Simulation summary

Calculations on the reaction Ru(PhEt)(Et-chd) → Ru(PhEt)* + Et-chd* (Ru(PhEt)(Et-chd) = (1-ethyl-1,4-cyclohexadiene)(ethylbenzene)ruthenium) at a full inhibitor layer of bis(dimethylamino)dimethylsilane (bound by SiMe2(NMe2)2 → SiC6H17N2* + ½ H2; 1.9 per nm²), less one molecule per cell, on clean Ru(0001) (1.57 nm² periodic slab model) with r2SCAN+rVV10 (remark: not checked against measurements) yield an ETS relative to the separated reactants of -0.75 eV, a surface reaction barrier starting from the adsorbed state of 0.85 eV, a ΔETS = ETS(with inhibitor) − ETS(without inhibitor), best site on each surface of 1.36 eV and a ΔE_rxn (separated reactants → adsorbed products) of -1.73 eV.
With optB88-vdW//r2SCAN+rVV10, we obtain for the reaction O-H* + Hf(MeCp)2Me2 → O-Hf(MeCp)2Me* + CH4 (Hf(MeCp)2Me2 = dimethylbis(methylcyclopentadienyl)hafnium) at a full inhibitor layer of acetic acid (bound by AcOH + OH* → C2H3O2* + H2O; 3.4 per nm²) on amorphous SiO2 with 4.1×10¹⁴ OH/cm² (1.45 nm² periodic slab model) (remark: not checked against measurements; one patch of a glass that a learned potential made; the slab has a lower form) an ETS relative to the separated reactants of 0.48 eV, a surface reaction barrier starting from the adsorbed state of 1.61 eV, a ΔETS = ETS(with inhibitor) − ETS(without inhibitor), best site on each surface of 1.26 eV and a reaction energy from the separated reactants to the separated products of -1.28 eV.
With optB88-vdW//r2SCAN+rVV10, we obtain for the reaction [I]* + Hf(NMe2)4 → NMe2* + [I]Hf(NMe2)3 (Hf(NMe2)4 = tetrakis(dimethylamido)hafnium) at a full inhibitor layer of iodoethane (bound by EtI → C2H4* + I* + ½ H2; 2.7 per nm²), less one molecule per cell, on clean W(110) (1.48 nm² periodic slab model) (remark: not checked against measurements; from a constrained structure, not a true saddle; the reference layer relaxed to a lower form) an ETS relative to the separated reactants of -0.11 eV and a surface reaction barrier starting from the adsorbed state of 1.01 eV.
With optB88-vdW//r2SCAN+rVV10, we obtain for the reaction N-H* + HfCpCl3 → N-Hf(C5H5)Cl2* + HCl (HfCpCl3 = trichloro(cyclopentadienyl)hafnium) at a full inhibitor layer of acetylacetone (enol) (bound by Hacac + NH2* → C5H7O2* + NH3; 3.4 per nm²), less one molecule per cell, on amorphous Si3N4 with 4.3 NH2 and 4.3 NH per nm² (1.16 nm² cell) (remark: not checked against measurements; from a constrained structure, not a true saddle; its edge-sharing tetrahedra may be unusually reactive; one patch of a glass that a learned potential made; the slab has a lower form) an ETS relative to the separated reactants of 1.11 eV, a surface reaction barrier starting from the adsorbed state of 2.24 eV and a ΔETS = ETS(with inhibitor) − ETS(without inhibitor), best site on each surface of 1.76 eV.
Calculations on the reaction O-H* + MoF6 → O-MoF5* + HF at a full inhibitor layer of butylphosphonic acid (bound by BuPO3H2 + OH* → PC4H10O3* + H2O; 5.4 per nm²) on amorphous Al2O3 with 7.2×10¹⁴ OH/cm² (1.11 nm² periodic slab model) with rev-vdW-DF2//r2SCAN+rVV10 (remark: not checked against measurements; from a constrained structure, not a true saddle; one patch of a glass that a learned potential made; the reference layer relaxed to a lower form; the slab has a lower form) yield an ETS relative to the separated reactants of 5.12 eV, a surface reaction barrier starting from the adsorbed state of 5.42 eV and a ΔETS = ETS(with inhibitor) − ETS(without inhibitor), best site on each surface of 5.97 eV.
Calculations on the reaction [C2H3O2]* + HfCp2Cl2 → Cl* + [C2H3O2]Hf(C5H5)2Cl* (HfCp2Cl2 = dichlorobis(cyclopentadienyl)hafnium) at a full inhibitor layer of acetic acid (bound by AcOH + OH* → C2H3O2* + H2O; 6.7 per nm²), less one molecule per cell, on amorphous HfO2 with 6.7×10¹⁴ OH/cm² (1.19 nm² periodic slab model) with HSE06-D3(BJ)//r2SCAN+rVV10 (remark: not checked against measurements; an unconfirmed saddle; one patch of a glass that a learned potential made) yield an ETS relative to the separated reactants of 0.58 eV and a surface reaction barrier starting from the adsorbed state of 1.40 eV.